With DFT (PBEsol), we obtain for the band of the bend of OH bonded to two Zr (the 3rd highest in wavenumber of 4 such; one mode per cell) at the reacting site after the step O-H* + HfCl4 → O-HfCl3* + HCl on hydroxylated m-ZrO2(001) (7.5 μ-OH per nm²) (slab model with a cell area of 1.1 nm²) (remark: not checked against measurements; the product may have lower forms; rough, from few k-points) an infrared intensity per cell, sum of the two in-plane polarizations of 130 km/mol.
With DFT (r2SCAN), we obtain for a freestanding 1.94-nm-thick (001)-oriented thin film of ZrAl3 in I4/mmm (D0₂₃, 13 atomic layers, symmetric Al termination, cleaved 2.14 Å above the next Al–Zr plane) (remark: not checked against measurements) an energy per atom relative to the bulk crystal at 0 K (excess atoms referenced to Al metal) of 0.158 eV/atom and a surface energy per nominal area at 0 K (excess atoms referenced to Al metal) of 1.42 J m-2.
With LAK on r²SCAN geometries, we obtain for an O atom (bonded to 3 In and 1 Zn; 2.63 Å from the defect) at an O vacancy with one H 3.4 Å away (charge -1; as H on metal; the missing O was bonded to 3 In and 1 Zn; the metals nearest to the vacant site are In at 1.7 Å, In at 2.0 Å, In at 2.4 Å, In at 2.5 Å and Zn at 3.7 Å) in amorphous In-Zn oxide (In:Zn = 5:1) (remark: such values missed their lab check; a learned potential made the glass; the structure isn't a minimum in HSE06; it may ionize in a larger cell; metals trap two of the electrons, and in HSE06 such forms are almost never as stable as charge +1) a C_Q (e²qQ/h) of ¹⁷O of 2.70 MHz.
With hybrid DFT (HSE06), we obtain for interstitial O near the a-HfO2/a-In2O3 interface (in amorphous In2O3, 1.0 Å from interface 1, coordinated by 1 Hf and 2 In in charge state +2 and by 2 Hf and 2 In in charge state -2) (remark: one site in one model; the defect moves or rebonds away from this site; its depth differs with its charge; this method missed its lab check) a one third of the trace of the 17O hyperfine tensor A, atom with the most spin, charge state -1 of -29.8 MHz.
With hybrid DFT (HSE06), we obtain for a vacant N site near the interface of Si3N4 on both polar faces of Al0.25Ga0.75N (5.9 Å into the Al0.25Ga0.75N from interface 2 (N-face (000-1) Al0.25Ga0.75N against Si3N4), site bonded to 2 Al + 2 Ga) (remark: one site in one model) a total spin moment in charge state -1 of 0.00 μ_B and a shortest Al-Ga distance across the vacancy in charge state -1 of 2.92 Å.
Calculations on the nearest metal to an H on metal at an O vacancy holding one H (charge -1; with two electrons trapped on metals) in amorphous InGaZnO4 with HSE06 ΔSCF on r²SCAN geometries (remark: not checked against measurements; a learned potential made the glass; some sites may ionize in a larger cell; some sites include a lasting rearrangement of the glass; most sites are probably less stable than at charge +1) yield an intersite spread in the chemical shift of the Zn 2p photoelectron binding energy (1σ, restricted to the 24 sites where that atom is Zn) of 0.25 eV.
Calculations on the etch step CH2F2(g) → CH2F (on 1 O) + F (on 1 Ge) (CH2F2 breaking its C-F bond) on clean (110) face of GeO2 in the tetragonal rutile structure (lateral cell size: 1.07 nm²) with r²SCAN+rVV10 (remark: not checked against measurements; sensitive to the slab's thickness) yield a reactant adsorption energy (negative if bound) of -0.85 eV and a reaction energy ΔE_r (product relative to isolated reactants) of -2.03 eV.
Calculations on Si3N4 in P31c (α-Si3N4 prototype, [10-10] tension, other five stress components relaxed) with DFT (r2SCAN) yield a d(Si–N) of the most stretched bond at tensile strain ε = 0% of 1.729 Å, a d(Si–N) of the most stretched bond at tensile strain ε = 1% of 1.738 Å, a d(Si–N) of the most stretched bond at tensile strain ε = 2.5% of 1.751 Å, a d(Si–N) of the most stretched bond at tensile strain ε = 5% of 1.776 Å, a d(Si–N) of the most stretched bond at tensile strain ε = 7.5% of 1.806 Å and a d(Si–N) of the most stretched bond at tensile strain ε = 10% of 1.843 Å.
With LDA + Landauer transport, we obtain for Co at the Σ3 (112) symmetric tilt boundary with a [1-10] tilt axis in fcc iridium (substitutional solute on the Ir site, 5.52 atoms nm⁻²) (remark: the same calculation in r2SCAN missed its lab check on pure metals' clean boundaries; the functionals differ widely on the added resistance; what a magnetic solute adds depends strongly on the functional; may not be converged) an additional specific resistance due to the solute of 0.076 fΩ m², a RA of 0.633 fΩ m², a 1 − T̄ (T̄ = mean electron transmission probability) of 56.1 % and a Landauer conductance per unit area of 0.8868 ×10¹⁵ S/m².
With ωB97X-D3(BJ), we obtain for the activated complex through which CH3CH2I oxidatively adds to Mo(CH2CHCHCH2)2 in the gas phase to yield Mo(CH2CHCHCH2)2(C2H5)I (triplet PES) a magnitude of the imaginary vibrational frequency of 520 cm⁻¹, a Hirshfeld charge of the first reactant fragment of -0.07 e and a net unpaired spin population on the atoms from the first reactant of 1.57.
With rev-vdW-DF2, we obtain for HI* dissociation into H* and I* on CH2CHCHCH2-covered Mo(110) (CH2CHCHCH2 coverage 1.8 nm⁻²) (periodic surface cell of 1.12 square nanometres) (remark: this method missed its lab check on clean surfaces' barriers; the layer has a lower arrangement that the search missed; the clean surface was searched harder than the layer; the saddle is mainly another motion than the bond's breaking; the clean surface's value is doubtful) a transition-state energy relative to that on the clean surface, both referenced to the gas phase of 0.19 eV.
With r²SCAN+rVV10, we obtain for a surface O atom (bonded to H and 2 Ga; level with the adsorbate-free surface's top heavy atom) beside reacted HF (split into F (on Ga) and H (on O)) on bare β-Ga2O3(010) (coverage 0.73 per nm²) (remark: the surface is metastable, as it has a lower form; other products may be lower) an O–H bond length of 0.96 Å, a minimum O–Ga bond length of 1.88 Å and a d_max(O–Ga) of 2.06 Å.